{"formula": "Mn substituting for Al at the coincidence interface of Al-terminated θ-CuAl2(001) with O-terminated α-quartz SiO2(0001)", "case": "most stable site, one solute atom per 1.08 nm², matched at 3:5 surface cells, rotated by 15°, SiO2 strained by 3.5% and -0.4%", "xc": "r2SCAN", "remark": "an idealized interface, with no sites tried inside the SiO2; the partner has distorted", "minimum Mn-Cu distance from the solute [Å]": 2.60, "minimum Mn-Al distance from the solute [Å]": 2.73, "Hirshfeld-partitioned magnetic moment of solute Mn [μ_B]": 3.78, "V_Vor(Mn solute) [Å^3]": 15.7}